{"formula": "tetragonal Fe2PtPdNi2", "sg": "P4/mmm", "xc": "r2SCAN", "net magnetic moment μ [Bohr magnetons per atom]": 1.37}